Computed values

Crystal & System & Functional & Result \\
\hline
two-atom system of uncharged Ca and Pb in free space & in the lowest electronic state located & scalar-relativistic r2SCAN & highest occupied orbital energy (1.3 Å apart) -3.79 eV; highest occupied orbital energy (1.4 Å apart) -3.62 eV; highest occupied orbital energy (1.5 Å apart) -3.47 eV; highest occupied orbital energy (1.6 Å apart) -3.36 eV; highest occupied orbital energy (1.8 Å apart) -3.18 eV; highest occupied orbital energy (2 Å apart) -3.68 eV \\
two-atom system of uncharged Cr and Br in free space & in the lowest electronic state located & scalar-relativistic r2SCAN & highest occupied orbital energy (1.2 Å apart) -4.47 eV; highest occupied orbital energy (1.3 Å apart) -4.34 eV; highest occupied orbital energy (1.4 Å apart) -4.23 eV; highest occupied orbital energy (1.5 Å apart) -4.21 eV; highest occupied orbital energy (1.6 Å apart) -4.25 eV; highest occupied orbital energy (1.8 Å apart) -4.49 eV \\
two-atom system of uncharged F and Tl in free space & in the lowest electronic state located & scalar-relativistic r2SCAN & highest occupied orbital energy (1.2 Å apart) -2.93 eV; highest occupied orbital energy (1.3 Å apart) -3.69 eV; highest occupied orbital energy (1.4 Å apart) -4.44 eV; highest occupied orbital energy (1.5 Å apart) -5.11 eV; highest occupied orbital energy (1.6 Å apart) -5.68 eV; highest occupied orbital energy (1.8 Å apart) -6.50 eV \\
two-atom system of uncharged Mn and Kr in free space & in the lowest electronic state located & scalar-relativistic r2SCAN & highest occupied orbital energy (1.2 Å apart) -4.18 eV; highest occupied orbital energy (1.3 Å apart) -3.46 eV; highest occupied orbital energy (1.4 Å apart) -2.96 eV; highest occupied orbital energy (1.5 Å apart) -2.62 eV; highest occupied orbital energy (1.6 Å apart) -3.23 eV; highest occupied orbital energy (1.8 Å apart) -3.56 eV \\
two-atom system of uncharged Be and Fe in free space & in the lowest electronic state located & scalar-relativistic r2SCAN & highest occupied orbital energy (0.1 Å apart) -5.34 eV; highest occupied orbital energy (0.125 Å apart) -5.38 eV; highest occupied orbital energy (0.15 Å apart) -5.42 eV; highest occupied orbital energy (0.2 Å apart) -5.48 eV; highest occupied orbital energy (0.25 Å apart) -5.54 eV; highest occupied orbital energy (0.3 Å apart) -4.96 eV \\
two-atom system of uncharged Ge and Zr in free space & in the lowest electronic state located & scalar-relativistic r2SCAN & highest occupied orbital energy (0.3 Å apart) -3.70 eV; highest occupied orbital energy (0.35 Å apart) -2.60 eV; highest occupied orbital energy (0.4 Å apart) -3.44 eV; highest occupied orbital energy (0.45 Å apart) -4.30 eV; highest occupied orbital energy (0.5 Å apart) -4.73 eV; highest occupied orbital energy (0.6 Å apart) -3.88 eV \\
an isolated pair of neutral Pd and Cd atoms & lowest electronic state found & scalar-relativistic r2SCAN & highest occupied orbital energy (2.4 Å apart) -4.46 eV \\
two-atom system of uncharged Li and Ti in free space & in the lowest electronic state located & scalar-relativistic r2SCAN & highest occupied orbital energy (0.3 Å apart) -3.83 eV; highest occupied orbital energy (0.35 Å apart) -3.84 eV; highest occupied orbital energy (0.4 Å apart) -3.95 eV; highest occupied orbital energy (0.45 Å apart) -3.91 eV; highest occupied orbital energy (0.5 Å apart) -3.48 eV; highest occupied orbital energy (0.6 Å apart) -4.77 eV \\